Calculated properties

## Ga7AlP7As (#8)
HISS results
calculated max. energy gap near E_F: 2.447 eV
calculated ε(lowest unoccupied) − ε(highest occupied): 2.447 eV

## Hf2CoCu3Al2 (P3m1)
DFT-HSE06 results
density of electronic states g(E) within roughly 0.4 eV on either side of the Fermi level: 0.379 states/eV per atom

## Zr4C2N (#65)
DFT-PBEsol results
calculated bandgap energy: 0.00 eV

## BiGaO3 (#14)
SevenNet-0 (machine-learned potential) results
ΔE_f: -1.54 eV/atom